With r²SCAN, we obtain for CrSr6N5 [P63/mcm] an average Bader charge of Sr of 1.40 e, an average Bader charge of Cr of 0.90 e and an average Bader charge of N of -1.86 e.

Calculations on Ir6FeCr [P-6m2] with r²SCAN yield an average Bader charge of Cr of 1.12 e, an average Bader charge of Fe of 0.88 e and an average Bader charge of Ir of -0.33 e.